Computed values

HSE run on NiAu (P4/nmm), (001) surface, 13.9 Å film (remark: doubtful: it includes the strain energy of another functional's geometry) finished: surface energy = 0.85 J/m2
GGA-PBEsol run on YScAuAg (P4mm), (110) face, 9.7 Å film finished: surface energy = 1.16 J/m2
DFT-LDA run on Ti₂Ni₃Cu₃ (R32), (10-10) face, 5.9 Å film (remark: doubtful: it includes the strain energy of another functional's geometry) finished: surface energy = 2.71 J/m2
PET-MAD-S 1.6 (machine-learned potential) run on Ta₃Al (Cmcm), (010) face, 14.2 Å film finished: surface energy = 2.62 J/m2
HSE run on Ti₄CoCu₃ (I4mm), (100) face, 10.7 Å film (remark: doubtful: it includes the strain energy of another functional's geometry) finished: surface energy = 1.88 J/m2
r²SCAN run on Ca₂VIr₃ (P6₃/mmc), (10-10) face, 9.5 Å film finished: surface energy = 1.59 J/m2
PET-OMat-S (machine-learned potential) run on PrRu₂P₂ (I4/mmm), (100) face, 6.0 Å film finished: surface energy = 1.62 J/m2
r²SCAN run on Ni3AgAl4 (P4/mmm), (110) surface, 8.1 Å film finished: surface energy = 1.56 J/m2
r²SCAN run on Ba4Zn2In (R-3m), (10-11) surface, 9.8 Å film finished: surface energy = 0.29 J/m2
HSE03 run on Zr₄CoPt (P4/mcc), (101) face, 4.1 Å film (remark: doubtful: it includes the strain energy of another functional's geometry) finished: surface energy = 1.76 J/m2
PET-MAD-S 1.6 (machine-learned potential) run on CdGaAsS (R3m), (11-20) surface, 8.1 Å film finished: surface energy = 0.53 J/m2
SG4 run on CsRb₄I₅ (R-3m), (11-20) face, 7.8 Å film (remark: doubtful: it includes the strain energy of another functional's geometry) finished: surface energy = 0.15 J/m2
HSE run on Ba₂SrS₃ (Immm), (100) face, 11.0 Å film finished: surface energy = 0.76 J/m2
DFT-LDA run on BaAgZn₂ (R3m), (11-20) face, 6.7 Å film (remark: doubtful: it includes the strain energy of another functional's geometry) finished: surface energy = 0.75 J/m2
r²SCAN run on lithium orthoniobate (I4/mmm), (100) face, 8.2 Å film finished: surface energy = 0.48 J/m2
vdW-DF3-opt1 run on Cr2Mn (P-3m1), (11-20) surface, 9.8 Å film (remark: doubtful: it includes the strain energy of another functional's geometry) finished: surface energy = 3.44 J/m2
r²SCAN run on Sr₂PdGe₂ (C2/m), (010) face, 6.6 Å film finished: surface energy = 0.91 J/m2
PET-OMat-S+D3(BJ) (machine-learned potential) run on KCuTe (P6₃/mmc), (11-20) face, 11.0 Å film finished: surface energy = 0.55 J/m2
DFT-LDA run on NiCu₅ (P-3m1), (10-10) face, 8.7 Å film (remark: doubtful: it includes the strain energy of another functional's geometry) finished: surface energy = 2.61 J/m2
r2SCAN+D3(BJ)-ATM run on Ca2RuH6 (Fm-3m), (111) surface, 12.3 Å film finished: surface energy = 0.72 J/m2
vdW-DF3-opt1 run on AgInBi (Immm), (001) surface, 5.9 Å film (remark: doubtful: it includes the strain energy of another functional's geometry) finished: surface energy = 0.85 J/m2
r²SCAN run on Co4Pd (R-3m), (11-20) surface, 6.3 Å film finished: surface energy = 2.09 J/m2
DFT-LDA run on InSn₃Bi (P2₁/m), (001) face, 8.7 Å film (remark: doubtful: it includes the strain energy of another functional's geometry) finished: surface energy = 0.45 J/m2
r²SCAN run on Nb₄Ru (C2/m), (100) face, 12.9 Å film finished: surface energy = 2.97 J/m2
HSE run on Pt5Al (C2/m), (100) surface, 11.5 Å film (remark: doubtful: it includes the strain energy of another functional's geometry) finished: surface energy = 1.65 J/m2
r²SCAN run on Ta4W3 (Cm), (010) surface, 8.0 Å film finished: surface energy = 3.49 J/m2
GGA-PBEsol run on LiTiSi2O6 (C2/c), (001) surface, 7.4 Å film (remark: doubtful) finished: surface energy = 1.53 J/m2
rVV10 run on MoPd₂ (R-3m), (0001) face, 20.2 Å film finished: surface energy = 1.36 J/m2
r²SCAN run on TiCo₅Al₄ (P4/mmm), (101) face, 8.4 Å film (remark: doubtful) finished: surface energy = 2.68 J/m2
r2SCAN+rVV10 run on CaBi2O4 (C2/m), (001) surface, 6.1 Å film finished: surface energy = 0.38 J/m2
HSE run on PtSbAs (P2₁/c), (001) face, 9.4 Å film (remark: doubtful: it includes the strain energy of another functional's geometry) finished: surface energy = 0.86 J/m2
N12 run on Sc₃Se₂S (Immm), (100) face, 5.6 Å film (remark: doubtful: it includes the strain energy of another functional's geometry) finished: surface energy = 0.88 J/m2